rev-vdW-DF2//r²SCAN+rVV10 predicts that the reaction ZrI* + 3 F* → Zr vacancy + ZrF3I(g) at a top Zr atom (originally bonded to 6 F) on amorphous ZrF4 (1.39 nm² cell) (remark: not checked against measurements; one site of one small amorphous model) has an energy required for desorption of the etch product of 2.35 eV.
r²SCAN+rVV10 gives the reaction Sc(tfac)2* + F* → Sc vacancy + ScF(tfac)2(g) (tfac = trifluoroacetylacetonate) at a top Sc atom (originally bonded to 5 F) on fivefold-coordinated site on ScF3(100) (A = 1.62 nm² per surface cell) (remark: not checked against measurements; a state may be metastable; includes a rearrangement of the surface; the vacancy's form may be peculiar to r2SCAN+rVV10) an energy required for desorption of the etch product of 4.82 eV.
rev-vdW-DF2//r²SCAN+rVV10 predicts that the reaction Ni(en)* + 2 Cl* → NiCl2(en)(g) (en = ethylenediamine) at the added Ni atom (originally bonded to 4 Cl) on NiCl2(10-14) with an extra NiCl2 formula unit (A = 1.44 nm² per surface cell) (remark: not checked against measurements) has an energy required for desorption of the etch product of 1.83 eV.
r²SCAN+rVV10 gives the reaction Cu(acac)* → Cu vacancy + Cu(acac)(g) at a top Cu atom (originally bonded to 3 Cl) on CuCl(110) (1.60 nm² cell) (remark: not checked against measurements; the whole slab distorted, so it may not be the real surface) an energy required for desorption of the etch product of 2.47 eV.
RPBE//r²SCAN+rVV10 gives the reaction ZrH3* + F* → ZrH3F(g) at the added Zr atom (originally bonded to 6 F) on β-ZrF4(100) with one added ZrF4 unit (1.54 nm² cell) (remark: not checked against measurements) an energy required for desorption of the etch product of 0.70 eV.
RPBE//r²SCAN+rVV10 predicts that the reaction In(N2H4)* + 3 F* → In vacancy + InF3(N2H4)(g) at a top In atom (originally bonded to 6 F) on (01-12) facet of InF3 (A = 1.17 nm² per surface cell) (remark: not checked against measurements) has an energy required for desorption of the etch product of 3.09 eV.
HSE06-D3(BJ)//r²SCAN+rVV10 gives the reaction ZrH* + 3 F* → Zr vacancy + ZrHF3(g) at a top Zr atom (originally bonded to 6 F; already out on the surface, 6.4 Å from its lattice site) on fluorinated monoclinic ZrO2(-111), with 18.0 F per nm² (in a rebuilt form of the surface, 1.33 nm² cell) (remark: not checked against measurements; includes a rearrangement of the surface; the surface has many rebuilt forms, and lower ones may exist; the surface is metastable, as it has a lower form) an energy required for desorption of the etch product of 2.47 eV.
HSE06-D3(BJ)//r²SCAN+rVV10 gives the reaction Ga(CH3CN)* + 3 F* → Ga vacancy + GaF3(CH3CN)(g) at a top Ga atom (originally bonded to 5 F) on fivefold-coordinated site on GaF3(01-12) (A = 2.01 nm² per surface cell) (remark: not checked against measurements) an energy required for desorption of the etch product of 4.78 eV.
RPBE//r²SCAN+rVV10 gives the reaction Al(acnac)3* → Al vacancy + Al(acnac)3(g) (acnac = 4-iminopent-2-en-2-olate) at a top Al atom (originally bonded to 5 F) on α-AlF3(01-12), five-coordinated site (A = 1.92 nm² per surface cell) (remark: not checked against measurements; a state may be metastable) an energy required for desorption of the etch product of 0.07 eV.
ωB97M-V//r²SCAN+rVV10 gives the reaction Zn(NMe3)2* + 2 F* → Zn vacancy + ZnF2(NMe3)2(g) at a top Zn atom (originally bonded to 5 F) on (110) facet of ZnF2 (A = 1.65 nm² per surface cell) (remark: not checked against measurements; a state may be metastable) an energy required for desorption of the etch product of 3.15 eV.